Simulation summary

Crystal; Space group; Functional; Remark; Result
MgCu₅O₈; F4̄3m; HSE06; -; calculated lowest direct bandgap 2.37 eV
MnCu₂KCl₈; P1̄; HSE06; -; calculated lowest direct bandgap 1.70 eV
C2H7BF4N4O; P21/c; HSE06; -; "calculated lowest direct bandgap 6.64 eV; calculated Eg (with SOC) 6.61 eV"
MnFe2Cl8; C2/m; HSE06; -; calculated lowest direct bandgap 2.90 eV
PbKCsCl₆; P312; HSE06; -; "calculated lowest direct bandgap 3.07 eV; calculated Eg (with SOC) 3.06 eV; calculated lowest direct energy gap with spin–orbit effects 3.10 eV"
CeLaAsO₂; I4mm; HSE06; -; "calculated lowest direct bandgap 0.54 eV; calculated Eg (with SOC) 0.32 eV; calculated lowest direct energy gap with spin–orbit effects 0.34 eV"
RhCuTeO₆; P3̄1c; HSE06; -; calculated lowest direct bandgap 0.39 eV
AlBiCl₆; P2₁/c; HSE06; -; "calculated lowest direct bandgap 5.03 eV; calculated Eg (with SOC) 4.09 eV; calculated lowest direct energy gap with spin–orbit effects 4.17 eV"
Hg₂Cr₂O₈·H₂O; C2/c; HSE06; -; "calculated lowest direct bandgap 3.50 eV; calculated Eg (with SOC) 3.41 eV; calculated lowest direct energy gap with spin–orbit effects 3.46 eV"
Ba2PmSbO6; Fm-3m; HSE06; 4f levels left out; "calculated lowest direct bandgap 5.72 eV; calculated Eg (with SOC) 5.72 eV; calculated lowest direct energy gap with spin–orbit effects 5.72 eV"
SnSr₃Se₄; P4/mmm; r2SCAN+rVV10; -; "calculated lowest direct bandgap 0.79 eV; calculated Eg (with SOC) 0.72 eV"
CdAgAsO₄; Fdd2; HSE06; -; "calculated lowest direct bandgap 2.31 eV; calculated Eg (with SOC) 2.10 eV"
Nb2RuPtSn2; I-42d; HSE06; -; "calculated lowest direct bandgap 1.23 eV; calculated Eg (with SOC) 1.12 eV; calculated lowest direct energy gap with spin–orbit effects 1.21 eV"
VBeSi₂O₆; C2/c; HSE06; -; calculated lowest direct bandgap 4.04 eV
Cd₂BiNaF₈; I4/mmm; HSE06; -; "calculated lowest direct bandgap 6.10 eV; calculated Eg (with SOC) 5.22 eV; calculated lowest direct energy gap with spin–orbit effects 5.70 eV"
Tm₃SbO₇; Cmcm; HSE06; 4f levels left out; "calculated lowest direct bandgap 5.09 eV; calculated Eg (with SOC) 4.78 eV; calculated lowest direct energy gap with spin–orbit effects 5.09 eV"